First-principles data

## Mn1 Ti1 W2 (space group P4/nmm)
PBEsol+DMFT results
largest screened d-shell local moment in the paramagnetic phase: 0.160 Bohr magnetons
instantaneous d-shell moment (maximum over sites): 1.895 Bohr magnetons
quasiparticle mass renormalisation: 1.139

## Co8 Pt1 Rh1 (space group P2₁/m), (2,2) superlattice
MACE-MPA-0 (machine-learned potential) results
VRH shear modulus G: 105.8 GPa
E_Hill: 271.6 GPa
νH: 0.283
speed of sound (longitudinal, polycrystalline): 5.712 km/s
aggregate shear-wave velocity VS: 3.140 km/s
Debye temperature derived from elastic moduli: 456.4 K

## Cr1 Ga1 Ru2 Zn1 (space group P4/mmm), (1,1) superlattice
r²SCAN results
average volume per atom: 13.4 Å³/atom

## chalcopyrite zinc tin diarsenide
mBEEF results
calculated energy band gap: 0.25 eV
observed: band gap 0.7 eV

## Br1 F1 Rb1 (space group I4/mmm)
evGW@r2SCAN results
calculated energy band gap: 6.41 eV

## AlNbO4 (space group Fd-3m)
BLYP results
hole effective mass mh* harmonically averaged over directions: 1.732 mₑ

## Ba3 Ca3 S5 (space group Cm), (1,1) superlattice
GGA-PBEsol results
average volume per atom: 29.1 Å³/atom

## Ir1 Rh1 W2 (space group Pmma), (1,1) superlattice
PET-OMat-S (machine-learned potential) results
average volume per atom: 15.1 Å³/atom